First-principles data

DFT-PBEsol gives antifluorite Ir2P a formation energy from the elements of -0.43 eV/atom.

DFT-r2SCAN predicts that Pt2HgSe3 [P-3m1, #164] (remark: doubtful: it includes the strain energy of another functional's geometry) has a formation energy from the elements of -0.41 eV/atom.

DFT-PBEsol predicts that GeC2O6 [C222] has a formation energy from the elements of -1.00 eV/atom.

PET-OMat-S (machine-learned potential) predicts that Mg4GeBr4 [P-43m] has a formation energy from the elements of -0.81 eV/atom.

DFT-r2SCAN gives CuInSn2O6 [Pmm2] (remark: doubtful: it includes the strain energy of another functional's geometry) a formation energy from the elements of -1.37 eV/atom.

PBE+U predicts that NaMn2Ga3O8 [Pmna, #53] has a formation energy from the elements of -1.99 eV/atom.

PBE+D3 predicts that ZnHgSeTe [R3m, #160] has a formation energy from the elements of -0.35 eV/atom.

DFT (LDA) gives YAlO3 [R-3c, #167] a formation energy from the elements of -3.78 eV/atom. Measurements on YAlO3 (perovskite, Pnma) find a formation enthalpy of -1813.4 kJ/mol (298 K).

DFT-PBE predicts that InAl2P2As [Imm2] has a formation energy from the elements of -0.46 eV/atom.

PET-OMAD-S (machine-learned potential) gives Ti2Cd [I4/mmm, #139] a formation energy from the elements of -0.11 eV/atom.

DFT-r2SCAN gives HfCo2PtSi4 [Pm] (remark: doubtful: it includes the strain energy of another functional's geometry) a formation energy from the elements of -0.37 eV/atom.

MACE-MPA-0 (machine-learned potential) predicts that ilmenite-type ZnSiO3 [R-3] has a formation energy from the elements of -2.27 eV/atom. Experimentally, ZnSiO3 (phase not stated) has a formation enthalpy of -294.6 kcal/mol (298 K).

PET-OMAD-S (machine-learned potential) gives InBiGaAlSb4 [Aem2, #39] a formation energy from the elements of 0.05 eV/atom.

DFT-r2SCAN predicts that ZrHf2SiO8 [Pm, #6] has a formation energy from the elements of -3.49 eV/atom.

DFT (LDA) gives MgSn2O3 [P4mm, #99] a formation energy from the elements of -1.68 eV/atom.

DFT-PBE gives MgZnTe2 [P3m1, #156] a formation energy from the elements of -0.65 eV/atom.

SCAN gives TiTaO4 [Pmn21, #31] (remark: doubtful: it includes the strain energy of another functional's geometry) a formation energy from the elements of -3.14 eV/atom.

revPBE gives AlTaNbMo3 [Cmm2] (remark: doubtful: it includes the strain energy of another functional's geometry) a formation energy from the elements of -0.07 eV/atom.

DFT-PBEsol gives cubic perovskite BaRuO3 a formation energy from the elements of -1.85 eV/atom.

RPBE gives Al2NP [P3m1, #156] (remark: doubtful: it includes the strain energy of another functional's geometry) a formation energy from the elements of -0.57 eV/atom.

DFT-PBEsol predicts that Nb2AsP [Cc, #9] has a formation energy from the elements of -0.92 eV/atom.

PET-OMat-S (machine-learned potential) gives Ta2Al3 [P4/m, #83] a formation energy from the elements of -0.25 eV/atom. Measurements on Ta2Al3 (phase not stated) find a formation enthalpy of -94.6 kJ/mol (298 K, Knudsen effusion mass spectrometry).

PBE+U predicts that Gd2MoC2 [Pnma] has a formation energy from the elements of -0.23 eV/atom.

DFT-PBE gives Ca2ScNbO6 [Pmm2, #25] (remark: doubtful: it includes the strain energy of another functional's geometry) a formation energy from the elements of -3.03 eV/atom.